Formula, Symmetry, Theory, Remark, Result
Cs2CaMnF6, Fm-3m, r²SCAN+U, -, μ_0M 0.34 T
AgFe(SeO4)2, "C2/m, #12", r²SCAN+U, -, Pugh's ductility index (B/G) 1.86; speed of longitudinal sound waves 4.14 km/s; transverse speed of sound 2.32 km/s; average speed of sound 2.58 km/s; θ_Debye 321 K; minimum lattice thermal conductivity 0.85 W m⁻¹ K⁻¹
Ba2Pd4ZnSb3, "P-4m2, #115", r2SCAN, -, σ_abs/V for a small spherical nanoparticle in water at λ = 400–700 nm 28 μm²/μm³; σ_abs/V for a small spherical nanoparticle in water at λ = 700–1350 nm 7.6 μm²/μm³
LaMg2SnN, P4/mmm, r2SCAN, "metallic, and in good metals electrons carry most of the heat", Pugh's ductility index (B/G) 1.42; speed of longitudinal sound waves 5.41 km/s; transverse speed of sound 3.26 km/s; average speed of sound 3.61 km/s; θ_Debye 391 K; minimum lattice thermal conductivity 0.88 W m⁻¹ K⁻¹
Cs2CuHgBr6, "I4/mmm, #139", r²SCAN+rVV10 shifted to the HSE06 gap, -, static refractive index n(0) 2.20; optical permittivity ε_opt 4.84; n(589 nm) 2.22; Δn(λ → ∞) 0.128; optical anisotropy Δn (589 nm) 0.103; direct-transition absorption onset at α = 1 × 10⁴ cm⁻¹ 1.64 eV
BaSr4InAl5, "P-6m2, #187", r2SCAN, -, μ_0M 0.012 T; spin polarization at E_F -6 %
CaPbMo2O8, P-3m1, r2SCAN, -, main component V_zz of the EFG tensor at Mo 5.41 ×10²¹ V/m²; asymmetry parameter of the electric field gradient at Mo 0.00; Mo quadrupolar coupling constant C_Q (absolute value) 2.88 MHz; highest-frequency Mo NQR line 0.863 MHz
GdNiGe3, "Cmmm, #65", r2SCAN, -, shear modulus μ 70.4 GPa; modulus of elasticity 173 GPa; Poisson ratio 0.23; density 7.97 g cm⁻³; bulk modulus (K) 104 GPa; universal anisotropy factor A_U 0.14
CrPd8Pt2, "C2/m, #12", r2SCAN, -, Cr 3d PDOS at E_F (states/eV/Cr atom) 1.81; Pd 4d PDOS at E_F (states/eV/Pd atom) 1.20; Pt 5d PDOS at E_F (states/eV/Pt atom) 1.55
VMn2Ru, "F-43m, #216", r2SCAN, -, free-carrier plasma frequency 4.20 eV; root mean square (RMS) electron velocity on the Fermi surface 3.32 ×10⁵ m/s; product of electrical resistivity ρ and carrier mean free path λ 10.1 ×10⁻¹⁶ Ω m²; transport spin polarization P_t -21 %
Ni6Sb, R-3m, r2SCAN, -, Ni 3d PDOS at E_F (states/eV/Ni atom) 0.87; Sb 5s PDOS at E_F (states/eV/Sb atom) 0.058; Sb 5p PDOS at E_F (states/eV/Sb atom) 0.17
Ni3(O2)4, "R-3, #148", r²SCAN+U, "metallic, and in good metals electrons carry most of the heat", Pugh's ductility index (B/G) 1.65; speed of longitudinal sound waves 6.76 km/s; transverse speed of sound 3.92 km/s; average speed of sound 4.35 km/s; θ_Debye 614 K; minimum lattice thermal conductivity 1.8 W m⁻¹ K⁻¹